Calculated properties

wolframite-type nickel(II) molybdate (space group P2/c), Ir_{Mo} defect, 1/4 substitution by PBEsol (remark: not the ground state) -> calculated energy separation between the highest filled and lowest empty states 0.000 eV